Computed values

## In-Ga-Zn oxide (amorphous, 5:1:3 metal atomic ratio), In atom (with a share of the trapped electrons; neighbours O at 2.16, 2.23, 2.24, 2.25 and 2.52 Å; nearest metal Zn at 2.75 Å; 2.0 Å from the defect) at an O vacancy (charge 0; the missing O was bonded to 3 In and 1 Zn; nearest metals Zn at 1.7 Å, In at 2.0 Å, In at 2.2 Å, In at 2.8 Å and Zn at 3.0 Å)
r2SCAN ΔSCF results
remark: not checked against measurements; a learned potential made the glass; it may ionize in a larger cell
In 3d binding energy relative to the average for indium in the defect-free film: -0.57 eV

## amorphous In-Ga mixed oxide with a molar In-to-Ga ratio of 1:2, In atom (with a share of the trapped electrons; neighbours O at 2.11, 2.13, 2.16 and 2.30 Å; nearest metal In at 2.77 Å; 2.87 Å from the defect) at interstitial H (charge -1; as a hydroxyl; nearest metals Ga at 2.4 Å, Ga at 2.4 Å, Ga at 2.5 Å, Ga at 2.7 Å and In at 2.9 Å)
r2SCAN ΔSCF results
remark: not checked against measurements; a learned potential made the glass; metals trap two of the electrons, and in HSE06 such forms are almost never as stable as charge +1; includes a lasting rearrangement of the glass; without the cell's charged background, about 0.2 eV higher per unit of positive charge
In 3d binding energy relative to the average for indium in the defect-free film: -0.27 eV